| Crystal | System | Functional | Remark | Result |
|---|---|---|---|---|
| corundum (Al2O3) | Au_{Al}, charge state -2 | DFT-r2SCAN | such values missed their lab check, which had only other elements | initial-state Al 2p BE shift vs. the perfect crystal (avg. of 3 atoms, 2.9 Å from defect center) -0.89 eV; initial-state Al 2p BE shift vs. the perfect crystal (avg. of 3 atoms, 3.0 Å from defect center) -0.73 eV; initial-state Al 2p core-level binding energy shift relative to the pristine crystal for an atom 3.2 Å from the defect center -1.24 eV |
| wurtzite AlN | V_{N}–B_{Al} complex, charge state -1 | DFT-r2SCAN | such values missed their lab check, which had only other elements | initial-state Al 2p core-level binding energy shift relative to the pristine crystal for an atom 1.8 Å from the defect center -0.45 eV; initial-state Al 2p BE shift vs. the perfect crystal (avg. of 2 atoms, 2.5 Å from defect center) -0.28 eV; initial-state Al 2p core-level binding energy shift relative to the pristine crystal for an atom 2.7 Å from the defect center -0.29 eV; initial-state Al 2p core-level binding energy shift relative to the pristine crystal for an atom 2.9 Å from the defect center -0.31 eV; initial-state Al 2p core-level binding energy shift relative to the pristine crystal for an atom 3.5 Å from the defect center -0.23 eV; initial-state Al 2p ΔBE referenced to the defect-free host (1 atom, distance to defect center 3.6 Å, algebraic minimum over 2 nonequivalent sites at that distance) -0.96 eV |